Fm-3m TiN(100) on Cmc21 WP2(111), fit 3 / r²SCAN+rVV10 / W_sep: 1.69 J m-2 / shortest interfacial contact distance: 1.79 Å / work function of the film minus that of the substrate: -1.83 eV
titanium dioxide (110) (P4₂/mnm)/tetragonal BaAl₂Te₄(100) interface / r²SCAN+rVV10 / W_sep: 0.252 J m-2 / shortest interfacial contact distance: 2.88 Å / interfacial dipole: -0.238 eV
cubic cobalt disilicide (110)/ζ-Fe2N-type ditungsten carbide (010) interface / r²SCAN+rVV10 / W_sep: 4.25 J m-2 / shortest interfacial contact distance: 1.96 Å / work function of the film minus that of the substrate: 0.329 eV
cubic sodium chloride (100)/cubic strontium oxide (100) interface / r²SCAN+rVV10 / W_sep: 0.289 J m-2 / shortest interfacial contact distance: 2.47 Å / interfacial dipole: 0.0711 eV
cubic YMg(110)/cubic calcium(100) interface, coincidence cell 2 / r²SCAN+rVV10 / W_sep: 1.25 J m-2 / shortest interfacial contact distance: 3.30 Å / work function of the film minus that of the substrate: 0.891 eV
hexagonal chromium aluminum carbide (0001)/cubic calcium oxide (100) interface / r²SCAN+rVV10 (remark: this method failed a lab check: work of separation) / W_sep: 1.14 J m-2
Pnma SnS(100) on R-3m KDyS2(10-14) / r²SCAN+rVV10 / W_sep: 0.476 J m-2 / shortest interfacial contact distance: 2.88 Å / interfacial dipole: 0.627 eV
C2/m Al2O3(100) on P42/mnm TiO2(100) / r²SCAN+rVV10 / W_sep: 0.812 J m-2 / shortest interfacial contact distance: 1.85 Å / interfacial dipole: -0.527 eV
rhombohedral PdCoO₂(0001)/bct indium(101) interface / r²SCAN+rVV10 / W_sep: 3.67 J m-2 / shortest interfacial contact distance: 2.51 Å / work function of the film minus that of the substrate: 0.425 eV
tetragonal tin dioxide (110)/cubic cadmium telluride (100) interface, coincidence cell 2 / r²SCAN+rVV10 / W_sep: 1.01 J m-2 / shortest interfacial contact distance: 2.21 Å / interfacial dipole: -0.263 eV
tetragonal potassium tetrachloroplatinate (001)/hafnium oxide (001) (Pbca) interface / r²SCAN+rVV10 / W_sep: 0.226 J m-2 / shortest interfacial contact distance: 2.70 Å / interfacial dipole: -0.495 eV
rhombohedral antimony(011̄5)/tetragonal germanium dioxide (100) interface, coincidence cell 2 / r²SCAN+rVV10 (remark: this method failed a lab check: work of separation) / W_sep: 0.286 J m-2